Calculated properties

baddeleyite (zirconia) by a search for hops corrected in HSE06 (with a learned potential, which alone relaxed some or all structures) (remark: here with no correction for the supercell's size) => migration barrier for O by vacancies in all three directions, by HSE06 1.16 eV
tetragonal FeTiTaO6 [P42nm, tetragonal], ion: O, by: vacancy, directions: 3 by HSE06 (on a learned potential's structures, which DFT didn't relax again where its forces were small, with any size correction from that potential's own relaxations, and in HSE06's lattice) (remark: here with no correction for the supercell's size) => migration barrier for O by vacancies in all three directions, by HSE06 1.56 eV
orthorhombic MgZr2O5 [Cmcm, orthorhombic] by a search for hops corrected in HSE06 (with a learned potential, which alone relaxed some or all structures) (remark: here with no correction for the supercell's size) => migration barrier for O by vacancies in all three directions, by HSE06 1.56 eV
tetragonal copper(II) gallate [I41/amd, tetragonal], ion: O, by: vacancy, directions: 3 by a search for hops corrected in HSE06 (with a learned potential, which alone relaxed some or all structures) => migration barrier for O by vacancies in all three directions, by HSE06 0.75 eV
double perovskite Nd2CoMnO6, ion: O, by: vacancy, directions: 3 by a search for hops corrected in HSE06 (with a learned potential, which alone relaxed some or all structures) (remark: here with no correction for the supercell's size) => migration barrier for O by vacancies in all three directions, by HSE06 1.07 eV
orthorhombic calcium titanate by a search for hops corrected in HSE06 (with a learned potential, which alone relaxed some or all structures) (remark: here with no correction for the supercell's size) => migration barrier for O by vacancies in all three directions, by HSE06 0.34 eV
DyTaO4 [C2/c] by a search for hops corrected in HSE06 (with a learned potential, which alone relaxed some or all structures) => migration barrier for O by vacancies in all three directions, by HSE06 0.88 eV
monoclinic Ba2Y2O5 [C2/m, monoclinic], ion: O, by: vacancy, directions: 3 by a search for hops corrected in HSE06 (with a learned potential, which alone relaxed some or all structures) (remark: here with no correction for the supercell's size) => migration barrier for O by vacancies in all three directions, by HSE06 1.40 eV
ilmenite-type manganese metastannate by a search for hops corrected in HSE06 (with a learned potential, which alone relaxed some or all structures) (remark: here with no correction for the supercell's size) => migration barrier for O by vacancies in all three directions, by HSE06 1.29 eV
Ti3GeO8 [P2/m], ion: O, by: vacancy, directions: 3 by HSE06 (on a learned potential's structures, which DFT didn't relax again where its forces were small, with any size correction from that potential's own relaxations, and in HSE06's lattice) (remark: here with no correction for the supercell's size) => migration barrier for O by vacancies in all three directions, by HSE06 1.50 eV
tetragonal barium zirconate [I4/mcm, tetragonal] by a search for hops corrected in HSE06 (with a learned potential, which alone relaxed some or all structures) (remark: here with no correction for the supercell's size) => migration barrier for O by vacancies in all three directions, by HSE06 0.66 eV
SrZrO3 [Cmcm] by a search for hops corrected in HSE06 (with a learned potential, which alone relaxed some or all structures) (remark: here with no correction for the supercell's size) => migration barrier for O by vacancies in all three directions, by HSE06 0.56 eV